[LC-ωPBE-D3(BJ)/SMD//B3LYP-D4] H3O⁺-assisted hydrolytic Si–C bond rupture in aqueous medium (Si(CH2SiH3)(OH)2-CH2SiH3 cluster for SiC or SiCO), 1 M etchant, +3 explicit H2O, direct reaction, no adduct formed (remark: this method missed its lab check; a lower path may exist; probably too high, as the hydronium must stay beside the bond): Gibbs energy of activation at 25 °C taken as the largest increase from the reactants or any preceding minimum = 160.7 kJ mol⁻¹, lg(k/s⁻¹) per bond from Eyring theory at 25 °C and c(etchant) = 1 mol/L = -15.4
[DLPNO-CCSD(T)/CBS//B3LYP-D4 plus ωB97M-V/SMD solvation] HF attack on SiCl(OH)2-Cl with Si–Cl cleavage in water, plus 3 explicit H2O, etchant conc. 1 M, proceeding directly with no adduct on a path other than the lowest found (remark: this method missed its lab check): Gibbs energy of activation at 25 °C taken as the largest increase from the reactants or any preceding minimum = 58.9 kJ mol⁻¹
[ωB97M-V/SMD//B3LYP-D4] Si–N bond cleavage in Si(OH)3-NH2 (a silicon nitride cluster model) by OH⁻ with N(CH3)4⁺ in aqueous solution, associative mechanism, 3 additional explicit waters, preformed etchant complex at 1 mol/L (remark: this method missed its lab check; ωB97M-V's Si-N barriers are far below those from measured etch rates): Gibbs energy of activation at 25 °C taken as the largest increase from the reactants or any preceding minimum = 49.0 kJ mol⁻¹, log10 of the Eyring rate constant per bond (s⁻¹) at 25 °C and 1 M preassociated etchant = 4.2
[r²SCAN-D4/SMD//B3LYP-D4] rupture of the Si–Cl bond in SiCl(OH)2-Cl by hydrolysis in aqueous medium with HF as promoter, 3 additional explicit water molecules, 1 M etchant, associative mechanism (remark: this method missed its lab check): Gibbs energy of activation at 25 °C taken as the largest increase from the reactants or any preceding minimum = 46.5 kJ mol⁻¹, lg(k/s⁻¹) per bond from Eyring theory at 25 °C and c(etchant) = 1 mol/L = 4.6
[r²SCAN-D4/SMD//B3LYP-D4] oxidative attack of H2O2 on the Al–Sb bond of the Al(OH)2(H2O)–SbH2 cluster model of AlSb in water, 3 additional explicit water molecules, 1 M etchant, stepwise oxidation (remark: this method missed its lab check; the metal has fewer neighbors than in many solids, so may react far more easily than its film; the metal may hold too few waters; ωB97M-V's barriers on metals are below measured ones): Gibbs energy of activation at 25 °C taken as the largest increase from the reactants or any preceding minimum = 23.0 kJ mol⁻¹, lg(k/s⁻¹) per bond from Eyring theory at 25 °C and c(etchant) = 1 mol/L = 8.8
[ωB97M-V/SMD//B3LYP-D4] the aqueous cleavage of the Si-O bond of SiF3-OAs(OH)2 (a cluster model of arsenic-doped oxide) by HF with H3O⁺, 3 further explicit waters, etchant at 1 mol/L, its parts already together, associative path (remark: this method missed its lab check): Gibbs energy of activation at 25 °C taken as the largest increase from the reactants or any preceding minimum = 33.1 kJ mol⁻¹, log10 of the Eyring rate constant per bond (s⁻¹) at 25 °C and 1 M preassociated etchant = 7.0
[LC-ωPBE-D3(BJ)/SMD//B3LYP-D4] attack of HF(aq) that breaks the Si–N bond of Si(NH2)2F-NHSiH3 (a cluster representing silicon nitride), 4 additional explicit H₂O, etchant at 1 mol L⁻¹, alternative pathway (associative) rather than the lowest found (remark: this method missed its lab check; ωB97M-V's Si-N barriers are far below those from measured etch rates): Gibbs energy of activation at 25 °C taken as the largest increase from the reactants or any preceding minimum = 69.3 kJ mol⁻¹
[LC-ωPBE-D3(BJ)/SMD//B3LYP-D4] aqueous oxidation of the Si-H bond of Si(OSiH3)2(SiH3)-H (a cluster model of silicon's native oxide) by H2O2, 3 additional explicit water molecules, 1 M etchant, stepwise oxidation (remark: this method missed its lab check): Gibbs energy of activation at 25 °C taken as the largest increase from the reactants or any preceding minimum = 132.3 kJ mol⁻¹, lg(k/s⁻¹) per bond from Eyring theory at 25 °C and c(etchant) = 1 mol/L = -10.4